GeV2O6 (P-1, no. 2), T = 300 K / r2SCAN+U / frequency below which phonons contribute 50% of κ_L in 100 nm grains 140 cm⁻¹ / frequency below which phonons contribute 90% of κ_L in 100 nm grains 332 cm⁻¹
CoTeO4 (P2/m, no. 10), T = 600 K / r2SCAN+U+rVV10 / frequency below which phonons contribute 50% of κ_L in 100 nm grains 103 cm⁻¹ / frequency below which phonons contribute 90% of κ_L in 100 nm grains 348 cm⁻¹
Ca2CdAs2 (Cmc21, no. 36), T = 300 K / r2SCAN+rVV10 / frequency below which phonons contribute 50% of κ_L in 100 nm grains 46 cm⁻¹ / frequency below which phonons contribute 90% of κ_L in 100 nm grains 142 cm⁻¹
ScTaSi2O8 (I-4m2, no. 119), T = 600 K / DFT (r2SCAN) / frequency below which phonons contribute 50% of κ_L in 100 nm grains 114 cm⁻¹ / frequency below which phonons contribute 90% of κ_L in 100 nm grains 399 cm⁻¹
CrVO4-type InPO4, T = 300 K / DFT (r2SCAN) / frequency below which phonons contribute 50% of κ_L in 100 nm grains 92 cm⁻¹ / frequency below which phonons contribute 90% of κ_L in 100 nm grains 217 cm⁻¹
LaSb3O9 (Cmcm, no. 63), T = 300 K / DFT (r2SCAN) / frequency below which phonons contribute 50% of κ_L in 100 nm grains 85 cm⁻¹ / frequency below which phonons contribute 90% of κ_L in 100 nm grains 265 cm⁻¹
PdSO3 (P21/m, no. 11), T = 300 K / r2SCAN+rVV10 / frequency below which phonons contribute 50% of κ_L in 100 nm grains 66 cm⁻¹ / frequency below which phonons contribute 90% of κ_L in 100 nm grains 196 cm⁻¹
InRh5S8 (F-43m), at 600 K / DFT (r2SCAN) / frequency below which phonons contribute 50% of κ_L in 100 nm grains 64 cm⁻¹ / frequency below which phonons contribute 90% of κ_L in 100 nm grains 170 cm⁻¹
K2Mg(SeO3)2 (R-3m, no. 166), T = 300 K / DFT (r2SCAN) / frequency below which phonons contribute 50% of κ_L in 100 nm grains 89 cm⁻¹ / frequency below which phonons contribute 90% of κ_L in 100 nm grains 305 cm⁻¹
CuScOS (R-3m, no. 166), T = 300 K / DFT (r2SCAN) / frequency below which phonons contribute 50% of κ_L in 100 nm grains 96 cm⁻¹ / frequency below which phonons contribute 90% of κ_L in 100 nm grains 292 cm⁻¹
AgFe(SeO4)2 (C2/m, no. 12), T = 300 K / r2SCAN+U / frequency below which phonons contribute 50% of κ_L in 100 nm grains 82 cm⁻¹ / frequency below which phonons contribute 90% of κ_L in 100 nm grains 331 cm⁻¹
CrSbSe3 (P21/m, no. 11), T = 300 K / r2SCAN+rVV10 / frequency below which phonons contribute 50% of κ_L in 100 nm grains 48 cm⁻¹ / frequency below which phonons contribute 90% of κ_L in 100 nm grains 111 cm⁻¹
La(SO4)Cl (P21/c, no. 14), T = 300 K / DFT (r2SCAN) / frequency below which phonons contribute 50% of κ_L in 100 nm grains 60 cm⁻¹ / frequency below which phonons contribute 90% of κ_L in 100 nm grains 226 cm⁻¹
zircon-type TbAsO4, T = 600 K / DFT (r2SCAN) / frequency below which phonons contribute 50% of κ_L in 100 nm grains 76 cm⁻¹ / frequency below which phonons contribute 90% of κ_L in 100 nm grains 254 cm⁻¹
ordered Na0.5Li0.5AlTe2 (I-4, no. 82), T = 300 K / r2SCAN+rVV10 / frequency below which phonons contribute 50% of κ_L in 100 nm grains 42 cm⁻¹ / frequency below which phonons contribute 90% of κ_L in 100 nm grains 92 cm⁻¹
Lu3AlO6 (R-3), at 600 K / DFT (r2SCAN) / frequency below which phonons contribute 50% of κ_L in 100 nm grains 64 cm⁻¹ / frequency below which phonons contribute 90% of κ_L in 100 nm grains 152 cm⁻¹
Y2CuAuO4 (P-6m2, no. 187), T = 600 K / DFT (r2SCAN) / frequency below which phonons contribute 50% of κ_L in 100 nm grains 74 cm⁻¹ / frequency below which phonons contribute 90% of κ_L in 100 nm grains 227 cm⁻¹
ordered Mg0.25Hg0.5Cd0.25S (I-42m, no. 121), T = 300 K / r2SCAN+rVV10 / frequency below which phonons contribute 50% of κ_L in 100 nm grains 54 cm⁻¹ / frequency below which phonons contribute 90% of κ_L in 100 nm grains 94 cm⁻¹
TlCoPaS3 (Cmcm, no. 63), T = 300 K / DFT (r2SCAN) / frequency below which phonons contribute 50% of κ_L in 100 nm grains 71 cm⁻¹ / frequency below which phonons contribute 90% of κ_L in 100 nm grains 136 cm⁻¹
YAlIrO6 (P-31c, no. 163), T = 300 K / DFT (r2SCAN) / frequency below which phonons contribute 50% of κ_L in 100 nm grains 90 cm⁻¹ / frequency below which phonons contribute 90% of κ_L in 100 nm grains 203 cm⁻¹
PrHo3S6 (P21/m), at 600 K / DFT (r2SCAN) / frequency below which phonons contribute 50% of κ_L in 100 nm grains 54 cm⁻¹ / frequency below which phonons contribute 90% of κ_L in 100 nm grains 111 cm⁻¹
Mn3CrO8 (P63mc), at 300 K / r2SCAN+U / frequency below which phonons contribute 50% of κ_L in 100 nm grains 116 cm⁻¹ / frequency below which phonons contribute 90% of κ_L in 100 nm grains 255 cm⁻¹
TlAgUSe3 (Cmcm, no. 63), T = 300 K / r2SCAN+rVV10 / frequency below which phonons contribute 50% of κ_L in 100 nm grains 55 cm⁻¹ / frequency below which phonons contribute 90% of κ_L in 100 nm grains 121 cm⁻¹
Ce2(CN2)N2 (P-3m1), at 300 K / DFT (r2SCAN) / frequency below which phonons contribute 50% of κ_L in 100 nm grains 99 cm⁻¹ / frequency below which phonons contribute 90% of κ_L in 100 nm grains 174 cm⁻¹